DFT results

LaBiSb4 (P21/m)
functional: r²SCAN
density: 7.10 g/cm³
energy above competing phases: 28 meV/atom
cohesive energy: 3.23 eV/atom
states at Fermi level: 0.22 per eV per atom

SSbU (P4/nmm, no. 129)
functional: r²SCAN+rVV10
density: 8.93 g/cm³
energy above competing phases: -53 meV/atom
cohesive energy: 5.24 eV/atom
states at Fermi level: 0.54 per eV per atom

BaFeO2 (Fmm2, no. 42)
functional: r²SCAN+U
density: 5.58 g/cm³
energy above competing phases: 52 meV/atom

Pt2Y3 (R-3, no. 148)
functional: r²SCAN
density: 8.97 g/cm³
energy above competing phases: 9 meV/atom
cohesive energy: 5.87 eV/atom
states at Fermi level: 1.13 per eV per atom

F6InKRb2 (Cc, no. 9)
functional: r²SCAN
density: 3.50 g/cm³
energy above competing phases: 32 meV/atom
cohesive energy: 3.97 eV/atom

Br3HfN3Ti2 (Pmmn, no. 59)
functional: r²SCAN+D3
density: 5.35 g/cm³
energy above competing phases: 29 meV/atom

Ag4O4S (F-43m, no. 216)
functional: r²SCAN+D4
density: 5.54 g/cm³

CsAuS (Cmcm)
functional: GGA-PBE
density: 5.51 g/cm³
energy above competing phases: -21 meV/atom
cohesive energy: 3.08 eV/atom